Simulation summary

| Compound | Space group | Functional | Result |
|---|---|---|---|
| BaZn2Al4 | Cmmm | r2SCAN | interband ε2 (0.5 eV) 79; interband ε2 (0.75 eV) 40; interband ε2 (1 eV) 37; interband ε2 (1.25 eV) 39; interband ε2 (1.5 eV) 40; interband ε2 (2 eV) 23 |
| LaPd2SnBi | P4/nmm | r2SCAN | reflectance (450 nm) 40 %; reflectance (550 nm) 47 %; reflectance (633 nm) 50 %; reflectance (650 nm) 50 % |
| PrPd2Ga | Pnma | r2SCAN | bulk modulus 107 GPa |
| Tl2CrF5 | P4/mmm | r²SCAN+U shifted to the HSE06 gap | refractive index at long wavelengths 1.68; electronic permittivity 2.82; refractive index at 589 nm 1.70; birefringence at long wavelengths 0.006; birefringence at 589 nm 0.008; Abbe number 42 |
| Hf2Co2Ni5 | C2/m | r2SCAN | resistivity times mean free path along worst axis 22.5 ×10⁻¹⁶ Ω m² |
| HfTiFeIr | F-43m | r2SCAN | absorption of a small sphere in water (400 to 700 nm) 13 μm²/μm³; absorption of a small sphere in water (700 to 1350 nm) 4.3 μm²/μm³ |
| Sn4Sb2TeSe | Fmm2 | r²SCAN+rVV10 | electrons per atom (filled shells, Sn 5s) 1.7; band centre from the Fermi level (filled shells, Sn 5s) -6.68 eV; electrons per atom (filled shells, Sn 5p) 2.1; electrons per atom (filled shells, Sb 5s) 1.7; band centre from the Fermi level (filled shells, Sb 5s) -9.30 eV; electrons per atom (filled shells, Sb 5p) 3.4 |
| CaPb2UO6 | P21/c | r2SCAN | shear modulus 35.9 GPa; Young's modulus 88.0 GPa; Poisson ratio 0.23; density 8.32 g/cm³; hydrostatic bulk modulus 50.9 GPa; universal anisotropy index 0.34 |